Calculated properties

Mo6Co7 (space group R-3m), -0.8% biaxial strain in the (0001) plane | EAM (force field) | E_strain: 2.010 meV atom⁻¹ | mean in-plane normal stress in the tension-positive convention: -2.998 GPa
TlAlSb2 (space group P-4m2), +1.5% shear strain between [100] and [001] | DFT-PBEsol | E_strain: 0.600 meV atom⁻¹ | shear component of the stress tensor: 0.392 GPa
hafnium silicate (space group F-43m), (001) biaxial strain, ε = -2.25% | DFT-PBE | E_strain: 5.745 meV atom⁻¹ | mean in-plane normal stress in the tension-positive convention: -1.692 GPa
Nb3Mo5N8 (space group Cm), +1.6% uniaxial strain along [100] | DFT-PBE | E_strain: 3.108 meV atom⁻¹ | tension-positive uniaxial stress: 5.693 GPa
In2Ga5As2Sb5 (space group Cm), (100) biaxial strain, ε = +0.5% | PET-OMat-S (machine-learned potential) | E_strain: 0.406 meV atom⁻¹ | mean in-plane normal stress in the tension-positive convention: 0.439 GPa
Al3P2As (space group P-3m1), (0001) biaxial strain, ε = +2% | GFN1-xTB (tight binding) | E_strain: 5.151 meV atom⁻¹ | mean in-plane normal stress in the tension-positive convention: 2.474 GPa
TiIrO4 (space group Cmmm), under uniaxial strain of +2% in the [001] direction | MACE-MPA-0 (machine-learned potential) | E_strain: 3.138 meV atom⁻¹ | tension-positive uniaxial stress: 4.752 GPa
GaBP2 (space group R3m), (0001) biaxial strain, ε = -1% | PBE+D4 | E_strain: 2.432 meV atom⁻¹ | mean in-plane normal stress in the tension-positive convention: -2.559 GPa
CuAu-I GaAlAs2, (001) biaxial strain, ε = -1% | DFT (LDA) | E_strain: 1.686 meV atom⁻¹ | mean in-plane normal stress in the tension-positive convention: -1.228 GPa
HfSnTe4 (space group I-4), +2.4% equibiaxial strain in (001), other strain components zero | CHGNet 0.3.0 (machine-learned potential) | E_strain: 4.563 meV atom⁻¹ | mean in-plane normal stress in the tension-positive convention: 0.636 GPa
Ba2MnHgS4 (space group P4/mmm), shear strain of +4.5% between the [100] and [001] directions | PET-OMat-S (machine-learned potential) | E_strain: 0.098 meV atom⁻¹ | shear component of the stress tensor: 0.151 GPa
HfZrC2 (space group R-3m), +3% equibiaxial strain in (0001), other strain components zero | PET-MAD-S 1.6 (machine-learned potential) | E_strain: 36.09 meV atom⁻¹ | mean in-plane normal stress in the tension-positive convention: 14.29 GPa
WMoS2Se2, two-dimensional (2D) nanosheet, ε_biax = +3.2% in plane | Stillinger-Weber (force field) | E_strain: 24.72 meV atom⁻¹ | average in-plane stress σ2D (+ tensile, − compressive): 3.857 N/m
argutite (germanium dioxide), [110] axis strained by +1.5%, remaining dimensions unchanged | DFT-PBE | E_strain: 2.474 meV atom⁻¹ | tension-positive uniaxial stress: 5.871 GPa
GeSi3C (space group Cm), (001) biaxial strain, ε = +1% | PET-OMat-S (machine-learned potential) | E_strain: 2.081 meV atom⁻¹ | mean in-plane normal stress in the tension-positive convention: 1.995 GPa
calcite-type indium borate (space group R-3c), -1.5% equibiaxial strain in (0001), other strain components zero | PET-MAD-S 1.6 (machine-learned potential) | E_strain: 6.937 meV atom⁻¹ | mean in-plane normal stress in the tension-positive convention: -7.339 GPa
ZB indium phosphide, +2% equibiaxial strain in (001), other strain components zero | Vashishta (force field) | E_strain: 9.453 meV atom⁻¹ | mean in-plane normal stress in the tension-positive convention: 2.850 GPa
Ga5As4Sb (space group Cm), under uniaxial strain of +4.5% in the [010] direction | GFN1-xTB (tight binding) | E_strain: 10.18 meV atom⁻¹ | tension-positive uniaxial stress: 2.806 GPa
zinc germanium nitride (space group R-3m), (10-10) biaxial strain, ε = +0.5% | DFT-PBEsol | E_strain: 0.670 meV atom⁻¹ | mean in-plane normal stress in the tension-positive convention: 2.205 GPa
MgZnO2 (space group P-4m2), (001) biaxial strain, ε = -1.5% | DFT (r2SCAN) | E_strain: 1.824 meV atom⁻¹ | mean in-plane normal stress in the tension-positive convention: -1.689 GPa
ThPd (space group Pnma), (001) biaxial strain, ε = +0.5% | SevenNet-0 (machine-learned potential) | E_strain: 0.210 meV atom⁻¹ | mean in-plane normal stress in the tension-positive convention: 0.275 GPa
LiNiO2 (space group C2/m), +4.5% biaxial strain in the (100) plane, other dimensions held | MACE-MPA-0 (machine-learned potential) | E_strain: 27.45 meV atom⁻¹ | mean in-plane normal stress in the tension-positive convention: 10.27 GPa
YScAlN3 (space group Imm2), (010) biaxial strain, ε = -1% | DFT-PBEsol | E_strain: 3.260 meV atom⁻¹ | mean in-plane normal stress in the tension-positive convention: -4.545 GPa
Au3Cu4 (space group Imm2), +2% biaxial strain in the (001) plane | EAM (force field) (remark: doubtful: it relaxed to a cell whose proportions differ from the given one's by over 8%) | E_strain: 6.791 meV atom⁻¹ | mean in-plane normal stress in the tension-positive convention: 4.081 GPa